[LDA on r2SCAN+rVV10 geometries] free-standing (101) slab of polar orthorhombic (Pca21) ZrO2 with 8 cation layers, biaxially strained by +1.5%, positive and negative faces capped with OH⁻ and H⁺ respectively, 1 of each per 38 Å² cell, polar axis [001] (remark: not checked against measurements; sensitive to the arrangement of H): vacuum level on the side the polarization points toward minus that on the opposite side = 1.24 eV